r2SCAN meta-GGA gives LaAl2 [Imma] a formation enthalpy of -0.48 eV per atom. Experiment gives LaAl2 (Fd-3m) a formation enthalpy of -150.7 kJ/mol.
r2SCAN meta-GGA gives CrRuIr6 [P4/mmm] a formation enthalpy of -0.13 eV per atom.
r2SCAN meta-GGA gives BaSr2RhO5 [Immm] a formation enthalpy of -2.38 eV per atom.
r2SCAN+U+rVV10 predicts that CeFeI6 [P-31m] has a formation enthalpy of -0.95 eV per atom.